r²SCAN gives NbCoPd$_4$ in Amm2 a largest local moment of 2.00 Bohr magnetons, a magnetization of 0.00 T, a magnitude of the spin polarization at the Fermi level of 0.00 % and an energy of the lowest non-ferromagnetic order relative to the ferromagnetic state of -7 meV per magnetic atom.
r²SCAN predicts that La2Fe3RhGe4 in P-4m2 has a largest local moment of 2.85 Bohr magnetons, a magnetization of 0.00 T, a magnitude of the spin polarization at the Fermi level of 0.00 % and an energy of the lowest non-ferromagnetic order relative to the ferromagnetic state of -41 meV per magnetic atom.
r²SCAN gives Cr4B in Cmcm a largest local moment of 2.17 Bohr magnetons, a magnetization of 0.00 T and a magnitude of the spin polarization at the Fermi level of 0.00 %.
r²SCAN gives CaVC in P1 (remark: the magnetic order is undecided) a largest local moment of 0.84 Bohr magnetons, a magnetization of 0.01 T, a magnitude of the spin polarization at the Fermi level of 0.00 % and an energy of the lowest non-ferromagnetic order relative to the ferromagnetic state of 2 meV per magnetic atom.
r²SCAN gives MoMnRuIr$_5$ in Amm2 a largest local moment of 3.41 Bohr magnetons, a magnetization of 0.00 T, a magnitude of the spin polarization at the Fermi level of 0.00 % and an energy of the lowest non-ferromagnetic order relative to the ferromagnetic state of -102 meV per magnetic atom.
r²SCAN gives BaRhO$_3$ in Pnma (remark: the magnetic order is undecided) a largest local moment of 0.55 Bohr magnetons, a magnetization of 0.00 T, a magnitude of the spin polarization at the Fermi level of 0.00 % and an energy of the lowest non-ferromagnetic order relative to the ferromagnetic state of -1.7 meV per magnetic atom.
r²SCAN gives Ca$_3$Sc in Pbcm a largest local moment of 0.47 Bohr magnetons, a magnetization of 0.05 T, a magnitude of the spin polarization at the Fermi level of 4 % and an energy of the lowest non-ferromagnetic order relative to the ferromagnetic state of 15 meV per magnetic atom.
r²SCAN+U+rVV10 predicts that Ba$_5$SrNd$_2$Fe$_4$O$_{15}$ in Cc (remark: 4f moments left out; the magnetic order is undecided) has a largest local moment of 3.86 Bohr magnetons, a magnetization of 0.28 T and an energy of the lowest non-ferromagnetic order relative to the ferromagnetic state of -71 meV per magnetic atom.
r²SCAN predicts that V3Fe3Sn4 in Cm (remark: the magnetic order is undecided) has a largest local moment of 2.81 Bohr magnetons, a magnetization of 0.18 T and a magnitude of the spin polarization at the Fermi level of 2 %.
r²SCAN+rVV10 gives Co$_2$FeRuS$_5$ in I$\bar{4}$ a largest local moment of 2.93 Bohr magnetons and a magnitude of the spin polarization at the Fermi level of 1 %.
r²SCAN predicts that MnCoNi5Al3 in R3m has a largest local moment of 3.50 Bohr magnetons, a magnetization of 0.64 T, a magnitude of the spin polarization at the Fermi level of 16 % and an energy of the lowest non-ferromagnetic order relative to the ferromagnetic state of 5 meV per magnetic atom.
r²SCAN+U predicts that Ti2Si2O7 in P21/c has a largest local moment of 0.72 Bohr magnetons, a magnetization of 0.00 T and an energy of the lowest non-ferromagnetic order relative to the ferromagnetic state of -2 meV per magnetic atom.
r²SCAN+U gives Cu2FeF6 in P-1 a largest local moment of 3.56 Bohr magnetons, a magnetization of 0.00 T and an energy of the lowest non-ferromagnetic order relative to the ferromagnetic state of -14 meV per magnetic atom.
r²SCAN+rVV10 gives La$_5$CeTh$_9$ in P3m1 a largest local moment of 0.75 Bohr magnetons, a magnetization of 0.00 T, a magnitude of the spin polarization at the Fermi level of 0.00 % and an energy of the lowest non-ferromagnetic order relative to the ferromagnetic state of -25 meV per magnetic atom.
r²SCAN predicts that KBa$_2$SrCrTiRu$_2$O$_{12}$ in R3m has a largest local moment of 1.96 Bohr magnetons, a magnetization of 0.00 T and an energy of the lowest non-ferromagnetic order relative to the ferromagnetic state of -193 meV per magnetic atom.
r²SCAN gives TmFePd$_6$ in Fm$\bar{3}$m (remark: 4f moments left out) a largest local moment of 3.65 Bohr magnetons, a magnetization of 0.40 T, a magnitude of the spin polarization at the Fermi level of 25 % and an energy of the lowest non-ferromagnetic order relative to the ferromagnetic state of 14 meV per magnetic atom.